Computed values

## Cr2AlC (R3m), V substituting for Cr (site 2 of 2), 1 in 14
MACE-MPA-0 (machine-learned potential) results
substitution energy: -0.66 eV

## tetragonal Mg2TaPd9 (P4/mmm, #123), Zn replacing Mg, on 1 of 8 sublattice sites
SevenNet-0 (machine-learned potential) results
substitution energy: 0.63 eV

## rhombohedral In4Te2SeS (R3m, #160), Sn replacing In (site 1 of 4), on 1 of 16 sublattice sites
PET-OMat-S+D3(BJ) (machine-learned potential) results
substitution energy: 0.43 eV

## tetragonal V3As2 (P4/m, #83), Bi replacing As (8-fold site), on 1 of 16 sublattice sites
r2SCAN+rVV10 results
remark: doubtful: it includes the strain energy of another functional's geometry
substitution energy: 2.19 eV

## TiCr2 (Fd-3m), Na substituting for Cr, 1 in 16
DFT-r2SCAN results
substitution energy: 5.32 eV

## CdHgS2 (P3m1), Bi substituting for S (next to 4 Cd), 1 in 16
MACE-MPA-0 (machine-learned potential) results
substitution energy: 2.09 eV

## hexagonal Ta4ZnC2P (P-6m2, #187), In replacing Zn, on 1 of 4 sublattice sites
mBEEF results
remark: doubtful: it includes the strain energy of another functional's geometry
substitution energy: -0.21 eV

## rhombohedral Hf2V3Rh (R-3m, #166), Zr replacing Hf, on 1 of 8 sublattice sites
optB88-vdW results
remark: doubtful: it includes the strain energy of another functional's geometry
substitution energy: 0.13 eV

## cubic Mn2CoGa (F-43m, #216), Cr replacing Ga, on 1 of 8 sublattice sites
MACE-MPA-0 (machine-learned potential) results
substitution energy: 0.60 eV

## hexagonal MgZr4InC2 (P-6m2, #187), Zn replacing In, on 1 of 4 sublattice sites
DFT-r2SCAN results
substitution energy: 1.04 eV

## trigonal LaNiIn (P31m, #157), Cd replacing In, on 1 of 9 sublattice sites
DFT-PBEsol results
substitution energy: 0.45 eV

## trigonal HfSn2PtSe8 (P3m1, #156), Nb replacing Sn (site 1 of 2), on 1 of 6 sublattice sites
r2SCAN+D3(BJ) results
remark: doubtful
substitution energy: -1.12 eV